Formula, Symmetry, System, Functional, Remark, Result
m-ZrO2, -, "Zr-site Nb complexed with Zr-site Y, charge +1, spin 1/2, about C1 symmetry, nucleus: O with 2 Zr at 2.17 to 2.19 Å and 1 Y at 2.36 Å, with the most spin", DD-PBE0 on HSE06 geometries, -, ¹⁷O A_iso -39.2 MHz; A_dip(¹⁷O) (A∥ = A_iso + 2A_dip) -118 MHz; quadrupolar coupling constant χ of oxygen-17 -14.3 MHz; spin-up minus spin-down electron count in the atom's Voronoi cell 0.799 electrons
theta-Al2O3, C2/m, "F on O's site next to Mg on Al's site, charge +1, spin 1/2, on the O site with 3 Al at a mean 1.83 Å and the Al site with 6 O at a mean 1.93 Å, about C1 symmetry, nucleus: O with 2 Al at 1.73 Å and 1 Mg at 1.93 Å, 2.82 Å from the atom with the most spin", PBEsol on HSE06 geometries, "HSE06, which gave the structure, may spread the hole too far", ¹⁷O A_iso -2.95 MHz; A_dip(¹⁷O) (A∥ = A_iso + 2A_dip) -8.22 MHz; quadrupolar coupling constant χ of oxygen-17 2.33 MHz; spin-up minus spin-down electron count in the atom's Voronoi cell 0.052 electrons
monoclinic HfO2, "P2_1/c, No. 14", "Hf-site Sc complexed with a Li interstitial defect, charge +1, spin 1/2, about C1 symmetry, nucleus: O with 3 Hf at 2.03 to 2.18 Å, 2.79 Å from the atom with the most spin", DD-PBE0 on HSE06 geometries, -, ¹⁷O A_iso -6.39 MHz; A_dip(¹⁷O) (A∥ = A_iso + 2A_dip) -6.68 MHz; spin-up minus spin-down electron count in the atom's Voronoi cell 0.037 electrons
HfZrO4, "Pc, No. 7", "Zr-site Al complexed with Hf-site W, polar orthorhombic phase, Hf and Zr in alternate (001) planes, charge +2, spin 1/2, about C1 symmetry, nucleus: O with 1 Al at 1.93 Å, 1 Hf at 2.28 Å and 1 Zr at 2.53 Å, with the most spin", HSE, -, ¹⁷O A_iso -49.0 MHz; A_dip(¹⁷O) (A∥ = A_iso + 2A_dip) -117 MHz; quadrupolar coupling constant χ of oxygen-17 -12.5 MHz; electric field gradient asymmetry parameter 0.35; spin-up minus spin-down electron count in the atom's Voronoi cell 0.770 electrons; s-orbital spin population in the atom's PAW sphere 0.012 electrons
rutile TiO2, "P4_2/mnm, No. 136", "O-site F complexed with Ti-site Mg, charge 0, spin 1/2, about C1 symmetry, nucleus: O with 3 Ti at 1.93 to 2.06 Å, 2.69 Å from the atom with the most spin, mean of 2 alike", r2SCAN on HSE06 geometries, this charge is never the stable one; in a test radical the isotropic part was over 25% off the all-electron value, ¹⁷O A_iso -10.4 MHz; A_dip(¹⁷O) (A∥ = A_iso + 2A_dip) -7.91 MHz
B1 MgO, -, "Mg-site B complexed with O-site N, charge -1, spin 1/2, about Cs symmetry, nucleus: O with 5 Mg at 1.97 to 2.05 Å, 2.89 Å from the atom with the most spin", PBEsol on HSE06 geometries, this charge is never the stable one, ¹⁷O A_iso -40.4 MHz; A_dip(¹⁷O) (A∥ = A_iso + 2A_dip) -3.97 MHz; quadrupolar coupling constant χ of oxygen-17 1.40 MHz; spin-up minus spin-down electron count in the atom's Voronoi cell 0.039 electrons
InGaZnO4, "P2/m, No. 10", "Zn-site Li complexed with a F interstitial defect, Ga and Zn ordered in rows, charge +1, spin 3/2, about C1 symmetry, nucleus: O with 2 Ga at 1.85 to 2.10 Å, 3.9 Å from the atom with the most spin", PBEsol on HSE06 geometries, -, ¹⁷O A_iso -8.49 MHz; A_dip(¹⁷O) (A∥ = A_iso + 2A_dip) -21.6 MHz; quadrupolar coupling constant χ of oxygen-17 -4.72 MHz; spin-up minus spin-down electron count in the atom's Voronoi cell 0.429 electrons
β-Ga2O3, -, "Ga-site Sn complexed with a native O interstitial, charge 0, spin 1/2, on the Ga site with 6 O at a mean 2.00 Å, about C1 symmetry, nucleus: O with 2 Ga at 1.86 to 1.91 Å, 1 Sn at 2.05 Å and 1 O at 2.11 Å, 2.11 Å from the atom with the most spin", PBEsol on HSE06 geometries, this charge is never the stable one, ¹⁷O A_iso -31.9 MHz; A_dip(¹⁷O) (A∥ = A_iso + 2A_dip) -40.1 MHz; quadrupolar coupling constant χ of oxygen-17 1.92 MHz; spin-up minus spin-down electron count in the atom's Voronoi cell 0.230 electrons
HfSiO4, I41/amd, "Al on Si's site next to Ti on Hf's site, charge +2, spin 3/2, about C1 symmetry, nucleus: O with 1 Si at 1.63 Å, 1 Hf at 2.27 Å and 1 Ti at 2.30 Å, 4.04 Å from the atom with the most spin", r2SCAN on HSE06 geometries, in a test radical the isotropic part was over 25% off the all-electron value, ¹⁷O A_iso -28.8 MHz; A_dip(¹⁷O) (A∥ = A_iso + 2A_dip) -18.2 MHz
cubic Y2O3, Ia-3, "Zr on Y's site next to interstitial O, charge 0, spin 1/2, on the Y site with 6 O at a mean 2.28 Å, about C1 symmetry, nucleus: O with 1 O at 2.17 Å, 1 Zr at 2.20 Å and 3 Y at 2.27 to 2.48 Å, 2.17 Å from the atom with the most spin", r2SCAN on HSE06 geometries, this charge is never the stable one; in a test radical the isotropic part was over 25% off the all-electron value, ¹⁷O A_iso -82.0 MHz; A_dip(¹⁷O) (A∥ = A_iso + 2A_dip) -55.3 MHz